Formula  Symmetry  Theory  Result
La2In8Al  P4/mmm  r2SCAN  field gradient Vzz (La) -0.11 ×10²¹ V/m²; field gradient's asymmetry (La) 0.00; quadrupole coupling size (La) 0.558 MHz; highest NQR line (La) 0.119 MHz; field gradient Vzz (Al) -0.23 ×10²¹ V/m²; field gradient's asymmetry (Al) 0.00
Ni2(OH)3Cl  R-3m  r2SCAN+U  field gradient Vzz (O) 10.7 ×10²¹ V/m²; field gradient's asymmetry (O) 0.23; quadrupole coupling size (O) 6.64 MHz; highest NQR line (O) 1.97 MHz; field gradient Vzz (H) 4.36 ×10²¹ V/m²; field gradient's asymmetry (H) 0.02
BiCa4NSe  No. 63  r2SCAN+rVV10  field gradient Vzz (Bi) -17.0 ×10²¹ V/m²; field gradient's asymmetry (Bi) 0.17; quadrupole coupling size (Bi) 174 MHz; highest NQR line (Bi) 28.9 MHz; field gradient Vzz (N) 1.70 ×10²¹ V/m²; field gradient's asymmetry (N) 0.00
In6LaSr  No. 25  r2SCAN  field gradient Vzz (Sr) 1.32 ×10²¹ V/m²; field gradient's asymmetry (Sr) 0.04; quadrupole coupling size (Sr) 9.75 MHz; highest NQR line (Sr) 1.62 MHz; field gradient Vzz (La) -1.74 ×10²¹ V/m²; field gradient's asymmetry (La) 0.05
As2CsKP  No. 69  r2SCAN+rVV10  field gradient Vzz (P) -7.24 ×10²¹ V/m²; field gradient's asymmetry (P) 0.90
CaFe2Sb2(PO4)6  R-3  r2SCAN+U  field gradient Vzz (Ca) -5.26 ×10²¹ V/m²; field gradient's asymmetry (Ca) 0.00; quadrupole coupling size (Ca) 5.19 MHz; highest NQR line (Ca) 1.11 MHz; field gradient Vzz (Fe) -0.75 ×10²¹ V/m²; field gradient's asymmetry (Fe) 0.00
Al3CoLa3Sn2  No. 189  r2SCAN  field gradient Vzz (Sn) -19.3 ×10²¹ V/m²; field gradient's asymmetry (Sn) 0.05
Mg2Sn2YZn  No. 26  r2SCAN  field gradient Vzz (Y) -2.69 ×10²¹ V/m²; field gradient's asymmetry (Y) 0.92; field gradient Vzz (Zn) 2.19 ×10²¹ V/m²; field gradient's asymmetry (Zn) 0.78; quadrupole coupling size (Zn) 6.45 MHz; highest NQR line (Zn) 1.77 MHz
RaCuAmO2(BO3)  P4bm  r2SCAN+U  field gradient Vzz (B) 2.75 ×10²¹ V/m²; field gradient's asymmetry (B) 0.01; quadrupole coupling size (B) 2.70 MHz; highest NQR line (B) 1.35 MHz
RbBF4 (rubidium fluoroborate)  No. 62  r2SCAN  field gradient Vzz (Rb) -1.79 ×10²¹ V/m²; field gradient's asymmetry (Rb) 0.83; quadrupole coupling size (Rb) 5.77 MHz; highest NQR line (Rb) 3.20 MHz; field gradient Vzz (B) -0.132 ×10²¹ V/m²; field gradient's asymmetry (B) 0.73
Dy6FeTe2  No. 189  r2SCAN+rVV10  field gradient Vzz (Fe) -0.61 ×10²¹ V/m²; field gradient's asymmetry (Fe) 0.00; field gradient Vzz (Te) -7.12 ×10²¹ V/m²; field gradient's asymmetry (Te) 0.00
GaNNb3  No. 63  r2SCAN  field gradient Vzz (Ga) -3.81 ×10²¹ V/m²; field gradient's asymmetry (Ga) 0.52; quadrupole coupling size (Ga) 15.8 MHz; highest NQR line (Ga) 8.22 MHz; field gradient Vzz (N) -1.65 ×10²¹ V/m²; field gradient's asymmetry (N) 0.71
MnPdSb2Ti2  No. 160  r2SCAN  field gradient Vzz (Mn) 0.28 ×10²¹ V/m²; field gradient's asymmetry (Mn) 0.00; quadrupole coupling size (Mn) 2.25 MHz; highest NQR line (Mn) 0.676 MHz; field gradient Vzz (Pd) -2.18 ×10²¹ V/m²; field gradient's asymmetry (Pd) 0.00
Cl11Hg5Tl  No. 12  r2SCAN+rVV10  field gradient Vzz (Tl) -9.97 ×10²¹ V/m²; field gradient's asymmetry (Tl) 0.43
Ag2Cl9Cs3Ni  No. 164  r2SCAN+U+rVV10  field gradient Vzz (Ag) -0.20 ×10²¹ V/m²; field gradient's asymmetry (Ag) 0.00; field gradient Vzz (Ni) -0.10 ×10²¹ V/m²; field gradient's asymmetry (Ni) 0.00; quadrupole coupling size (Ni) 0.384 MHz; highest NQR line (Ni) 0.192 MHz
RhTi3  No. 63  r2SCAN  field gradient Vzz (Rh) -5.02 ×10²¹ V/m²; field gradient's asymmetry (Rh) 0.31
SbScZr  No. 139  r2SCAN  field gradient Vzz (Sc) -2.92 ×10²¹ V/m²; field gradient's asymmetry (Sc) 0.00; quadrupole coupling size (Sc) 15.5 MHz; highest NQR line (Sc) 3.33 MHz; field gradient Vzz (Zr) 2.27 ×10²¹ V/m²; field gradient's asymmetry (Zr) 0.34
Ga2IrZn  No. 63  r2SCAN  field gradient Vzz (Zn) -9.29 ×10²¹ V/m²; field gradient's asymmetry (Zn) 0.45; quadrupole coupling size (Zn) 27.4 MHz; highest NQR line (Zn) 7.92 MHz; field gradient Vzz (Ga) -6.96 ×10²¹ V/m²; field gradient's asymmetry (Ga) 0.29
AlCaGe  No. 62  r2SCAN  field gradient Vzz (Ca) 0.30 ×10²¹ V/m²; field gradient's asymmetry (Ca) 0.70; quadrupole coupling size (Ca) 0.297 MHz; highest NQR line (Ca) 0.060 MHz; field gradient Vzz (Al) 0.87 ×10²¹ V/m²; field gradient's asymmetry (Al) 0.46
Cl6InKPa  No. 163  r2SCAN+rVV10  field gradient Vzz (K) 0.85 ×10²¹ V/m²; field gradient's asymmetry (K) 0.00; quadrupole coupling size (K) 1.25 MHz; highest NQR line (K) 0.623 MHz; field gradient Vzz (In) 2.06 ×10²¹ V/m²; field gradient's asymmetry (In) 0.00
CaZn13  No. 226  r2SCAN  field gradient Vzz (Ca) 0.00 ×10²¹ V/m²
Al4As3Sb  No. 215  r2SCAN+rVV10  field gradient Vzz (Al) -0.21 ×10²¹ V/m²; field gradient's asymmetry (Al) 0.00; quadrupole coupling size (Al) 0.742 MHz; highest NQR line (Al) 0.223 MHz; field gradient Vzz (Sb) 0.00 ×10²¹ V/m²; field gradient Vzz (As) 3.13 ×10²¹ V/m²
TiNiSi-type AlPdY  -  r2SCAN  field gradient Vzz (Y) 5.14 ×10²¹ V/m²; field gradient's asymmetry (Y) 0.13; field gradient Vzz (Al) -1.15 ×10²¹ V/m²; field gradient's asymmetry (Al) 0.73; quadrupole coupling size (Al) 4.07 MHz; highest NQR line (Al) 1.13 MHz
ZrCl4 (zirconium chloride)  No. 29  r2SCAN+rVV10  field gradient Vzz (Zr) -3.51 ×10²¹ V/m²; field gradient's asymmetry (Zr) 0.33; quadrupole coupling size (Zr) 15.0 MHz; highest NQR line (Zr) 4.40 MHz